First-principles data

* monoclinic HfSe2I2 (C2/m, monoclinic): r2SCAN+D3(BJ)-ATM hole effective mass mh* harmonically averaged over directions 1.671 mₑ
* trigonal Hf4SnS6Se4 (P3m1, trigonal): rVV10 hole effective mass mh* harmonically averaged over directions 0.330 mₑ
* Na2BaS2 (P-3m1): mTASK (remark: doubtful) hole effective mass mh* harmonically averaged over directions 1.619 mₑ
* trigonal GaAlBP3 (P3m1, trigonal): r2SCAN hole effective mass mh* harmonically averaged over directions 0.278 mₑ
* tetragonal Al4P3As (P-4m2, tetragonal): LDA hole effective mass mh* harmonically averaged over directions 0.326 mₑ
* orthorhombic NaLi2Zr3Rh3Sn3 (Imm2, orthorhombic): r2SCAN (remark: doubtful) hole effective mass mh* harmonically averaged over directions 0.651 mₑ
* monoclinic SrSnHgO2I2 (Cm, monoclinic): PBEsol+D3(BJ) hole effective mass mh* harmonically averaged over directions 0.875 mₑ
* SrGa2Se2Te2 (Cccm): r2SCAN+SOC hole effective mass mh* harmonically averaged over directions 0.648 mₑ
* monoclinic LuSc3C2Cl4 (Pm, monoclinic): rVV10 (remark: doubtful: it relaxed to a cell whose proportions differ from the given one's by over 8%) hole effective mass mh* harmonically averaged over directions 0.950 mₑ, shear modulus (VRH average) 28.07 GPa, E_VRH 70.67 GPa, highest Γ-point phonon frequency of the simulation cell 571.1 1/cm, energy of mixing ΔE_mix (reference states: Lu2CCl2 and Sc2CCl2, both in space group R-3m) 6.714 meV per atom, Poisson's ratio νH in the Hill approximation 0.259
* tetragonal InGaB2N4 (I-42m, tetragonal): PBEsol hole effective mass mh* harmonically averaged over directions 0.464 mₑ, shear modulus (VRH average) 139.6 GPa, E_VRH 350.7 GPa, C11 354.1 GPa, C12 169.3 GPa
* rhombohedral Bi3SbSe6 (R3m, rhombohedral): r2SCAN+D3(BJ) hole effective mass mh* harmonically averaged over directions 0.283 mₑ
* orthorhombic Y3Sc2GaN6 (Cmmm, orthorhombic): SG4 (remark: doubtful: the gap is so narrow that the bands may be inverted) hole effective mass mh* harmonically averaged over directions 0.266 mₑ